isolated slab with 6 metal-atom layers built from bulk P21/c HfO$_2$ in the (001) orientation, 2×1 cell, bare, doped with 2 La for Hf and 1 O vacancy per 53 Å² cell, dopants in the outermost cation layer
functional: LDA on r2SCAN+rVV10 geometries
remark: not checked against measurements; includes a lasting rearrangement of the host
ΔE$_{sol}$(La) (hex. La$_2$O$_3$ in, monoclinic HfO$_2$ out): -1.075 eV per La
dopant-induced shift in the vacuum-level step ΔE$_{vac}$ (dopant side minus far side): -1.75 eV